compound, space group, case, theory, remark, result
added sulfur atom in amorphous Ti35Al15N50, -, "single cell, lowest-energy site, Ti neighbors at 2.32, 2.43, 2.52 and 2.55 Å", r2SCAN, "a most stable site has a host atom moved to another place, and a lower one may have been missed; a learned potential made the glass", atoms-in-molecules (AIM) net charge on the S atom -1.19 e; approx. partial volume V_S 8.6 Å^3; change in total magnetic moment of the supercell when S is added 1.27 μB; maximum host-atom displacement (N atom) 2.94 Å
"amino-functionalized (001) facet of monoclinic-phase HfO2, carrying 3.8 NH2 bridges and 3.8 OH bridges per nm²", -, "S atom (bonded to 2 H, and to Hf of the surface; donating an H bond to O) of intact adsorbed H2S, adsorbate coverage of 0.95 per nm²", r2SCAN on r2SCAN+rVV10 geometries, "the surface is metastable, as it has a lower form", "atoms-in-molecules (AIM) charge on S in the ground state -0.11 e; Bader atomic charge q(S) in the core-hole final state, hole charge counted -0.11 e; Bader electrons gained by the adsorbate upon core-hole creation (overestimates the charge transfer) 0.22"
diamond-cubic Ge, Fd-3m, "sulfur–sulfur complex (S_Ge–S_Ge), at the measured lattice, charge +2, atom: S with 3 Ge at 2.38 to 2.39 Å, part of the defect", r2SCAN, -, QTAIM atomic charge of S in the ground state -0.76 e
CoSi, P213, "sulfur trapped by the cobalt vacancy, S coordinated by 3 Co and 5 Si", r2SCAN, -, QTAIM atomic charge q(S) -1.27 e; QTAIM atomic basin volume of S 14.7 Å^3
2H-MoS2, P63/mmc, "hydrogen–rhenium complex (H_i–Re_Mo), 2H, expt. lattice, 0 charge state", r2SCAN, -, average net Bader charge of 2 sulfur atoms at a distance of 4.1 Å from the defect centre -0.56 e; Bader charge of one Mo atom 4.7 Å from the defect center 1.25 e; Bader charge of one S atom 5.2 Å from the defect center -0.63 e
"hydroxylated α-cristobalite SiO2(101) (single silanols, 4.9 OH/nm²)", -, "S atom (in C2H7NSSb; bonded to H and Sb) of the adsorbed product of the step O-Sb(NMe2)2* + H2S → O-Sb(NMe2)(SH)* + HNMe2 (earlier: Sb(NMe2)3 binds at O-H and loses NMe2 as HNMe2), adsorbate coverage of 0.61 per nm²", r2SCAN on r2SCAN+rVV10 geometries, the product may have lower forms, atoms-in-molecules (AIM) charge on S in the ground state -0.39 e
RhSi, Pnma, "sulfur trapped by the silicon vacancy, S coordinated by 6 Rh and 2 Si", r2SCAN, -, QTAIM atomic charge q(S) -0.47 e; QTAIM atomic basin volume of S 14.4 Å^3
Si0.5Ge0.5(100)-2×1 with 1 ML of H (one on every dimer atom), -, "S atom (bonded to Si and Ge of the surface) of adsorbed atomic S, adsorbate coverage of 0.82 per nm²", r2SCAN on r2SCAN+rVV10 geometries, one random arrangement of the alloy; a bond of the surface opens, "atoms-in-molecules (AIM) charge on S in the ground state -1.05 e; Bader atomic charge q(S) in the core-hole final state, hole charge counted -0.64 e; Bader electrons gained by the adsorbate upon core-hole creation (overestimates the charge transfer) 0.59"
2H-WS2, P63/mmc, "N on S's site next to Ta on W's site, 2H polytype, at the measured lattice, charge 0", r2SCAN, -, average net Bader charge of 2 sulfur atoms at a distance of 4.0 Å from the defect centre -0.69 e; Bader charge of one W atom 4.1 Å from the defect center 1.37 e